First-principles data

gaseous InCl2(OEt), name: dichloro(ethoxo)indium
functional: CCSD(T)//ωB97X-D3(BJ)
remark: not checked against measurements
vertical ionisation energy (VIE): 10.40 eV
vertical first electron affinity: 0.77 eV
adiabatic electron affinity (AEA): 2.09 eV
anion vertical detachment energy: 3.26 eV

gaseous SeOBr2, name: dibromooxoselenium
functional: ωB97M-V//ωB97X-D3(BJ)
remark: not checked against measurements
vertical ionisation energy (VIE): 10.46 eV
adiabatic ionization energy (AIE): 10.31 eV
vertical first electron affinity: 1.40 eV
adiabatic electron affinity (AEA): 2.98 eV
anion vertical detachment energy: 4.63 eV